DFT results

* orthorhombic Ni6 Pb5 Sc3 (space group Immm), neutral nickel vacancy (V(Ni)): r2SCAN net moment change per monovacancy (ΔM_vac) 0.00 μB
* tetragonal Ca1 Pb1 Te2 (space group P4/mmm), neutral lead vacancy (V(Pb)): r2SCAN+rVV10 net moment change per monovacancy (ΔM_vac) 0.00 μB
* Zn2GaO2N (space group Cmc21), neutral Zn vacancy: r2SCAN net moment change per monovacancy (ΔM_vac) 1.31 μB
* defect chalcopyrite mercury gallium telluride, neutral tellurium vacancy (V(Te)): r2SCAN+rVV10 net moment change per monovacancy (ΔM_vac) 0.00 μB
* Sr2La2O5 (space group Cmce), neutral O vacancy: r2SCAN net moment change per monovacancy (ΔM_vac) 0.00 μB
* Gd2Zn6Ge3 (space group P-62m), neutral Zn vacancy: r2SCAN net moment change per monovacancy (ΔM_vac) 0.01 μB
* tetragonal Cu4 Hf1 Te4 (space group I4̄2m), neutral copper vacancy (V(Cu)): r2SCAN+rVV10 net moment change per monovacancy (ΔM_vac) 0.00 μB
* tetragonal Be1 Cu2 Ge1 Te4 (space group I4̄), neutral tellurium vacancy (V(Te)): HSE06 net moment change per monovacancy (ΔM_vac) 0.00 μB
* MgNiGe2O6 (space group R3), neutral O vacancy: r2SCAN+U net moment change per monovacancy (ΔM_vac) 0.00 μB
* CsEr2Ag3Te5 (space group Cmcm), neutral Te vacancy: r2SCAN+rVV10 (remark: 4f moments left out) net moment change per monovacancy (ΔM_vac) 0.00 μB
* GaSiSe (space group R-3m), neutral Se vacancy: r2SCAN+rVV10 net moment change per monovacancy (ΔM_vac) 0.00 μB
* stannite Ag₂CdGeSe₄, neutral silver vacancy (V(Ag)): r2SCAN+rVV10 net moment change per monovacancy (ΔM_vac) 0.00 μB
* Rb4HfSe4 (space group P42/nmc), neutral Se vacancy: r2SCAN+rVV10 net moment change per monovacancy (ΔM_vac) 0.00 μB
* rhombohedral O6 Ti1 V3 (space group R3), neutral oxygen vacancy (Vac(O)): r2SCAN net moment change per monovacancy (ΔM_vac) 0.00 μB
* hexagonal Hf1 Ni2 Sb1 (space group P6₃/mmc), neutral nickel vacancy (V(Ni)): r2SCAN net moment change per monovacancy (ΔM_vac) 0.00 μB
* Lu2Hf2O7 (space group C2/m), neutral O vacancy: r2SCAN net moment change per monovacancy (ΔM_vac) 0.00 μB
* tetragonal As2 In3 Na1 Se2 (space group P4̄m2), neutral selenium vacancy (V(Se)): r2SCAN+rVV10 net moment change per monovacancy (ΔM_vac) 0.00 μB
* K3Nd(PO4)2 (space group P21/m), neutral O vacancy: r2SCAN (remark: 4f moments left out) net moment change per monovacancy (ΔM_vac) 0.00 μB
* orthorhombic Ni6 Si5 Y3 (space group Immm), neutral nickel vacancy (V(Ni)): r2SCAN net moment change per monovacancy (ΔM_vac) 0.00 μB
* monoclinic Cd1 Cu2 S3 Se1 Sn1 (space group Cm), neutral copper vacancy (V(Cu)): r2SCAN net moment change per monovacancy (ΔM_vac) 0.00 μB
* spinel manganese dioxide, neutral oxygen vacancy (V(O)): r2SCAN net moment change per monovacancy (ΔM_vac) 0.00 μB
* monoclinic Cd4 Ge1 Se6 (space group Cc), neutral selenium vacancy (V(Se)): r2SCAN+rVV10 net moment change per monovacancy (ΔM_vac) 0.00 μB
* monoclinic Ag2 Cd1 Se1 Si1 Te3 (space group Cm), neutral silver vacancy (V(Ag)): r2SCAN+rVV10 net moment change per monovacancy (ΔM_vac) 0.00 μB
* orthorhombic praseodymium gallate, neutral oxygen vacancy (V(O)): HSE06 (remark: 4f moments left out) net moment change per monovacancy (ΔM_vac) 0.00 μB